Task: estimate the r2SCAN result for ScTiFeCo (#216).
Answer: shear modulus G 73.2 GPa, Young's modulus E 183 GPa, negative ratio of transverse to axial strain 0.25, crystal density 6.14 g/cm3, bulk modulus (K) 124 GPa and A^U 0.26

Task: estimate the r2SCAN+rVV10 result for C34H32N2O4 (P-1).
Answer: electron effective mass mn* (density of states) 8.5 mₑ, effective density of states in the conduction band at 300 K 6.2e+20 cm⁻³, spacing of the two lowest CBs 0.15 eV, effective hole mass 12 mₑ, density-of-states mass md* for holes 6.8 mₑ and effective density of states at the valence band edge at 300 K 4.4e+20 cm⁻³

Q: What does r2SCAN give for Y2Fe5Si4 (#69)?
A: The Fermi-level DOS projected onto Y 4d orbitals (per eV per Y atom) is 0.43, the Fermi-level DOS projected onto Fe 3d orbitals (per eV per Fe atom) is 0.46 and the Fermi-level DOS projected onto Si 3p orbitals (per eV per Si atom) is 0.14.

Task: estimate the r2SCAN+rVV10 result for KCoUSe3 (#63).
Answer: average volume per atom 26.0 Å³/atom

Q: What does r2SCAN shifted to the HSE06 gap give for Ba3CaLa2Cu6O13 (Cm)?
A: The index of refraction along c at a wavelength of 589 nm is 2.26, the index of refraction along a at a wavelength of 589 nm is 2.68 and the nb(589 nm) is 3.02.

Task: estimate the r2SCAN+rVV10 result for NiCoTe2 (#115).
Answer: shortest Co–Te distance 2.50 angstrom and shortest Ni–Te distance 2.50 angstrom

Q: What does r2SCAN give for LaNiGe3 (#65)?
A: The shortest Ni–Ge distance is 2.37 angstrom and the shortest La–Ge distance is 3.15 angstrom.

Q: What does r2SCAN give for Ti11Rh4Zn9 (#65)?
A: The net spin moment is 0.11 μ_B/atom.